Computed values

At the r2SCAN level, a freestanding 2.28 nm (111) film of cubic Mo (Im-3m, #229) (25 ML, T = 300 K, I ∥ [10-1]) (remark: not checked against measurements) shows a width-normalised ballistic conductance for a chemical potential shift of -0.2 eV of 16.5 G₀/nm, a width-normalised ballistic conductance for a chemical potential shift of -0.1 eV of 14.0 G₀/nm, a width-normalised ballistic conductance for a chemical potential shift of +0.1 eV of 14.0 G₀/nm and a width-normalised ballistic conductance for a chemical potential shift of +0.2 eV of 16.7 G₀/nm.
At the PBEsol on rescaled r2SCAN geometries level, a free-standing 0.91 nm thick (110) film of MoSi2 (I4/mmm) (4 atomic layers, 300 K, current along [1-1-1]) (remark: not checked against measurements) shows a ballistic conductance divided by width (Gb/W) of 4.96 G₀/nm, a ballistic Landauer conductance per cross-sectional area G/A of 0.425 ×10¹⁵ S/m², a bulk-normalized ballistic conductance per area of 2.73 and a ratio of electrical conductivity to that of the bulk for a common constant relaxation time of 1.91.
According to PBEsol on rescaled r2SCAN geometries, a freestanding 1.05 nm (110) film of cubic RhAl (Pm-3m, #221) (5 atomic planes, ordered array of 8 H adatoms per nm² on the upper surface, at 300 K, current flow in the [1-10] direction) (remark: not checked against measurements) has a width-normalised ballistic conductance for a chemical potential shift of -0.2 eV of 6.10 G₀/nm, a width-normalised ballistic conductance for a chemical potential shift of -0.1 eV of 5.88 G₀/nm, a width-normalised ballistic conductance for a chemical potential shift of +0.1 eV of 4.99 G₀/nm and a width-normalised ballistic conductance for a chemical potential shift of +0.2 eV of 5.28 G₀/nm.
At the PBEsol on rescaled r2SCAN geometries level, a freestanding 0.7 nm (10-10) film of hexagonal Ru (P6_3/mmc, #194) (6-atomic-layer film at 300 K, current flow parallel to [0001], two Ru-terminated surfaces with a first interlayer distance of 0.78 Å as cleaved, 8.7 O adatoms per nm² in an ordered array on the upper one) (remark: not checked against measurements; functionals differ widely on its moments) shows a width-normalised ballistic conductance for a chemical potential shift of -0.2 eV of 5.69 G₀/nm, a width-normalised ballistic conductance for a chemical potential shift of -0.1 eV of 5.58 G₀/nm, a width-normalised ballistic conductance for a chemical potential shift of +0.1 eV of 7.11 G₀/nm and a width-normalised ballistic conductance for a chemical potential shift of +0.2 eV of 6.57 G₀/nm.
According to PBEsol + non-self-consistent spin-orbit coupling on rescaled r2SCAN geometries, a freestanding 3.04 nm (110) film of cubic Ta (Im-3m, #229) (13 ML, T = 300 K, I ∥ [1-1-1]) (remark: not checked against measurements; a lower magnetic state may have been missed) has a ballistic conductance divided by width (Gb/W) of 54.6 G₀/nm, a ballistic Landauer conductance per cross-sectional area G/A of 1.40 ×10¹⁵ S/m², a bulk-normalized ballistic conductance per area of 0.773 and a ratio of electrical conductivity to that of the bulk for a common constant relaxation time of 0.627.
At the PBEsol + non-self-consistent spin-orbit coupling on rescaled r2SCAN geometries level, a freestanding 0.68 nm (110) film of tetragonal WSi2 (I4/mmm, #139) (3 atomic planes, ordered array of 5.6 N adatoms per nm² on the upper surface, at 300 K, current flow in the [1-1-1] direction) (remark: not checked against measurements) shows a ballistic conductance divided by width (Gb/W) of 5.83 G₀/nm, a ballistic Landauer conductance per cross-sectional area G/A of 0.664 ×10¹⁵ S/m², a bulk-normalized ballistic conductance per area of 4.05, a ratio of electrical conductivity to that of the bulk for a common constant relaxation time of 1.79 and a ballistic conductance ratio G/G_clean (same crystallographic direction) of 0.859.
At the r2SCAN level, a freestanding 0.45 nm (112) film of tetragonal NbAs (I4_1md, #109) (4-atomic-layer slab, asymmetrically terminated, topmost layer Nb, 300 K, J ∥ [11-1]) (remark: not checked against measurements; gapped, so only thermal carriers conduct and the value is very unsure) shows a ballistic conductance divided by width (Gb/W) of 0.0325 G₀/nm, a ballistic Landauer conductance per cross-sectional area G/A of 0.0056 ×10¹⁵ S/m², a bulk-normalized ballistic conductance per area of 0.187 and a ratio of electrical conductivity to that of the bulk for a common constant relaxation time of 0.103.
At the r2SCAN level, a freestanding 1.78 nm (111) film of cubic Ir (Fm-3m, #225) (8 atomic planes, ordered array of 7.8 H adatoms per nm² on the upper surface, at 300 K, current flow in the [10-1] direction) (remark: not checked against measurements) shows a ballistic conductance divided by width (Gb/W) of 32.2 G₀/nm, a ballistic Landauer conductance per cross-sectional area G/A of 1.40 ×10¹⁵ S/m², a bulk-normalized ballistic conductance per area of 0.698, a ratio of electrical conductivity to that of the bulk for a common constant relaxation time of 0.527 and a ballistic conductance ratio G/G_clean (same crystallographic direction) of 0.806.
At the PBEsol on rescaled r2SCAN geometries level, a free-standing 0.66 nm thick (111) film of Rh (Fm-3m) (3 atomic layers, with 8 N atoms/nm² adsorbed in an ordered layer on the top face, 300 K, current along [10-1]) (remark: not checked against measurements; functionals differ widely on its moments) shows a ballistic conductance divided by width (Gb/W) of 11.8 G₀/nm, a ballistic Landauer conductance per cross-sectional area G/A of 1.40 ×10¹⁵ S/m², a bulk-normalized ballistic conductance per area of 0.600, a ratio of electrical conductivity to that of the bulk for a common constant relaxation time of 0.327 and a ballistic conductance ratio G/G_clean (same crystallographic direction) of 0.660.
At the r2SCAN level, a freestanding 1.84 nm (111) film of cubic CoSi2 (Fm-3m, #225) (18 atomic layers thick, terminated on each side by Si 0.77 Å above the next Co plane before relaxation, ordered top-side O adsorption at 8.2×10¹⁴ atoms/cm², [1-21] transport at 300 K) (remark: not checked against measurements) shows a ballistic conductance divided by width (Gb/W) of 17.9 G₀/nm, a ballistic Landauer conductance per cross-sectional area G/A of 0.755 ×10¹⁵ S/m², a bulk-normalized ballistic conductance per area of 0.930, a ratio of electrical conductivity to that of the bulk for a common constant relaxation time of 0.709 and a ballistic conductance ratio G/G_clean (same crystallographic direction) of 0.928.
At the RPBE on rescaled r2SCAN geometries level, a freestanding 0.43 nm (111) film of cubic RuAl (Pm-3m, #221) (5 atomic planes, both outermost planes Al, [1-21] transport at 300 K) (remark: not checked against measurements; functionals differ widely on its moments) shows a ballistic conductance divided by width (Gb/W) of 3.95 G₀/nm, a ballistic Landauer conductance per cross-sectional area G/A of 0.702 ×10¹⁵ S/m², a bulk-normalized ballistic conductance per area of 0.527 and a ratio of electrical conductivity to that of the bulk for a common constant relaxation time of 0.317.
At the PBEsol on rescaled r2SCAN geometries level, a freestanding 0.51 nm (100) film of orthorhombic NiSi (Pnma, #62) (atomic layers: 8, termination: Si on Ni (both faces), unrelaxed first interlayer spacing: 0.87 Å, temperature: 300 K, current direction: [001]) (remark: not checked against measurements) shows a width-normalised ballistic conductance for a chemical potential shift of -0.2 eV of 7.05 G₀/nm, a width-normalised ballistic conductance for a chemical potential shift of -0.1 eV of 6.82 G₀/nm, a width-normalised ballistic conductance for a chemical potential shift of +0.1 eV of 4.11 G₀/nm and a width-normalised ballistic conductance for a chemical potential shift of +0.2 eV of 4.56 G₀/nm.